Calculated properties

- an extra Sr atom in organosilicate glass (SiCOH) with one methyl group to each Si, charge 0, mean over cells' lowest sites: r2SCAN (remark: not checked against measurements; the glass is a bond-switching model) solution energy (against bulk Sr) -0.01 eV, solution energy (against a free Sr atom) -1.84 eV